## As2Ba2Mn3O2 (No. 119), -3% strain along the [110] axis, no transverse cell relaxation
DFT (PBE) results
net moment: 0.44 μB/atom

## Ga5AlP6 (Cm)
DFT (PBE) results
energy of formation: -0.44 eV/atom

## BiLuPt (No. 131)
DFT (r2SCAN) results
remark: doubtful: it includes the strain energy of another functional's geometry
energy relative to the F-43m order: 338.2 meV/atom

## CO2Sn2, 2D slab, biaxial strain ε_∥ = +6%
WC results
ionization energy: 6.89 eV